With DFT (r2SCAN), we obtain for CaMgCu₁₀ (space group #47) a nearest-neighbour spacing d(Cu–Cu) of 2.42 Å, a first-neighbor distance r(Mg–Cu) of 2.74 Å and a first-neighbor distance r(Ca–Cu) of 2.90 Å.
Calculations on KNaV₂O₆ (space group #15) with DFT (r2SCAN) yield a first-neighbor distance r(V–O) of 1.64 Å, a first-neighbor distance r(Na–O) of 2.37 Å and a first-neighbor distance r(K–O) of 2.69 Å.
Calculations on CsNa₂CeI₆ (space group #146) with r²SCAN+U yield a first-neighbor distance r(Ce–I) of 3.16 Å, a first-neighbor distance r(Na–I) of 3.19 Å and a first-neighbor distance r(Cs–I) of 3.74 Å.
Calculations on NbCuZnAl (space group #47) with DFT (r2SCAN) yield a first-neighbor distance r(Cu–Zn) of 2.71 Å and a first-neighbor distance r(Nb–Al) of 2.71 Å.
Calculations on Ca₂RhIr₃Sn₄ (space group #115) with DFT (r2SCAN) yield a first-neighbor distance r(Ir–Sn) of 2.60 Å, a first-neighbor distance r(Rh–Sn) of 2.62 Å and a first-neighbor distance r(Ca–Sn) of 3.37 Å.
With DFT (r2SCAN), we obtain for AuZn₆Ga₁₂ (space group #148) a first-neighbor distance r(Zn–Ga) of 2.57 Å and a first-neighbor distance r(Au–Ga) of 2.62 Å.
With DFT (r2SCAN), we obtain for KSbF₅ (space group #8) a first-neighbor distance r(Sb–F) of 1.89 Å and a first-neighbor distance r(K–F) of 2.61 Å.
Calculations on Na₃Pm₂YSe₆ (space group #12) with r²SCAN+rVV10 yield a first-neighbor distance r(Y–Se) of 2.87 Å, a first-neighbor distance r(Pm–Se) of 2.93 Å and a first-neighbor distance r(Na–Se) of 3.00 Å.
With DFT (r2SCAN), we obtain for Zr₄InSnN₂ (space group #187) a first-neighbor distance r(Zr–N) of 2.26 Å, a first-neighbor distance r(Zr–Sn) of 3.06 Å and a first-neighbor distance r(Zr–In) of 3.13 Å.
Calculations on LiInSi₂O₆ (space group #15) with DFT (r2SCAN) yield a first-neighbor distance r(Si–O) of 1.60 Å, a first-neighbor distance r(Li–O) of 2.00 Å and a first-neighbor distance r(In–O) of 2.09 Å.
With DFT (r2SCAN), we obtain for Sr₂PdIn₈ (space group #123) a first-neighbor distance r(Pd–In) of 2.82 Å, a nearest-neighbour spacing d(In–In) of 2.99 Å and a first-neighbor distance r(Sr–In) of 3.34 Å.
With DFT (r2SCAN), we obtain for CuNiSe₄ (space group #12) a first-neighbor distance r(Cu–Se) of 2.37 Å and a first-neighbor distance r(Ni–Se) of 2.39 Å.
With r²SCAN+U+rVV10, we obtain for RbCo₂ScBr₈ (space group #12) a first-neighbor distance r(Co–Br) of 2.35 Å, a first-neighbor distance r(Sc–Br) of 2.62 Å and a first-neighbor distance r(Rb–Br) of 3.45 Å.
With DFT (r2SCAN), we obtain for Mo2Mn4Ga3C3 (space group C2/c) a first-neighbor distance r(Mo–C) of 2.03 Å, a first-neighbor distance r(Mn–C) of 2.04 Å and a first-neighbor distance r(Mn–Ga) of 2.65 Å.
With DFT (r2SCAN), we obtain for KNiNpS₃ (space group #63) a first-neighbor distance r(Ni–S) of 2.27 Å, a first-neighbor distance r(Np–S) of 2.70 Å and a first-neighbor distance r(K–S) of 3.26 Å.
Calculations on KLiMnS2 (space group I-4m2) with DFT (r2SCAN) yield a first-neighbor distance r(Li–S) of 2.41 Å, a first-neighbor distance r(Mn–S) of 2.41 Å and a first-neighbor distance r(K–S) of 3.46 Å.
With r²SCAN+rVV10, we obtain for Na₃Tl₃SnCl₈ (space group #166) a first-neighbor distance r(Na–Cl) of 2.81 Å, a first-neighbor distance r(Sn–Cl) of 2.85 Å and a first-neighbor distance r(Tl–Cl) of 3.18 Å.
With DFT (r2SCAN), we obtain for NiRhPt (space group #107) a first-neighbor distance r(Ni–Rh) of 2.56 Å and a first-neighbor distance r(Ni–Pt) of 2.64 Å.
With r²SCAN+rVV10, we obtain for Tl₂AgPbBr₆ (space group #14) a first-neighbor distance r(Ag–Br) of 2.72 Å, a first-neighbor distance r(Pb–Br) of 2.89 Å and a first-neighbor distance r(Tl–Br) of 3.31 Å.
With DFT (r2SCAN), we obtain for ZrPTe (space group #71) a nearest-neighbour spacing d(P–P) of 2.22 Å, a first-neighbor distance r(Zr–P) of 2.70 Å and a first-neighbor distance r(Zr–Te) of 2.98 Å.
With r²SCAN+rVV10, we obtain for Cs₂BeI₅ (space group #8) a first-neighbor distance r(Be–I) of 2.39 Å, a nearest-neighbour spacing d(I–I) of 3.33 Å and a first-neighbor distance r(Cs–I) of 3.79 Å.
With DFT (r2SCAN), we obtain for LaNi₂SnGe (space group #129) a first-neighbor distance r(Ni–Ge) of 2.39 Å, a first-neighbor distance r(Ni–Sn) of 2.61 Å and a first-neighbor distance r(La–Ni) of 3.15 Å.
With DFT (r2SCAN), we obtain for Nb₅VRu₄ (space group #123) a first-neighbor distance r(Nb–V) of 2.70 Å and a first-neighbor distance r(Nb–Ru) of 2.71 Å.
With DFT (r2SCAN), we obtain for Pr₃UO₆Cl₃ (space group #176) a first-neighbor distance r(U–O) of 2.09 Å, a first-neighbor distance r(Pr–O) of 2.43 Å and a first-neighbor distance r(Pr–Cl) of 3.02 Å.
Calculations on RbPuSbO₆ (space group #74) with DFT (r2SCAN) yield a first-neighbor distance r(Sb–O) of 1.96 Å, a first-neighbor distance r(Pu–O) of 2.03 Å and a first-neighbor distance r(Rb–O) of 3.09 Å.
With DFT (r2SCAN), we obtain for BaSr₂F₇ (space group #12) a nearest-neighbour spacing d(F–F) of 2.16 Å, a first-neighbor distance r(Sr–F) of 2.49 Å and a first-neighbor distance r(Ba–F) of 2.62 Å.
Calculations on C20H12FIO2S (space group P-1) with r²SCAN+rVV10 yield a first-neighbor distance r(C–H) of 1.08 Å, a first-neighbor distance r(C–F) of 1.34 Å, a first-neighbor distance r(C–O) of 1.36 Å, a nearest-neighbour spacing d(C–C) of 1.38 Å, a first-neighbor distance r(O–S) of 1.49 Å and a first-neighbor distance r(C–I) of 2.10 Å.
With DFT (r2SCAN), we obtain for La₇Rh₄Pd (space group #8) a first-neighbor distance r(La–Rh) of 2.82 Å and a first-neighbor distance r(La–Pd) of 2.96 Å.
Calculations on Y2InSn3 (space group Cmmm) with DFT (r2SCAN) yield a nearest-neighbour spacing d(Sn–Sn) of 3.07 Å, a first-neighbor distance r(In–Sn) of 3.17 Å and a first-neighbor distance r(Y–Sn) of 3.17 Å.
Calculations on MgIn₂Bi (space group #123) with r²SCAN+rVV10 yield a nearest-neighbour spacing d(In–In) of 3.12 Å and a first-neighbor distance r(Mg–Bi) of 3.12 Å.
Calculations on BaLaAl (space group #63) with DFT (r2SCAN) yield a nearest-neighbour spacing d(Al–Al) of 2.70 Å, a first-neighbor distance r(La–Al) of 3.31 Å and a first-neighbor distance r(Ba–Al) of 3.58 Å.
Calculations on Sc₆Fe₂Te (space group #71) with DFT (r2SCAN) yield a nearest-neighbour spacing d(Fe–Fe) of 2.15 Å, a first-neighbor distance r(Sc–Fe) of 2.62 Å and a first-neighbor distance r(Sc–Te) of 2.98 Å.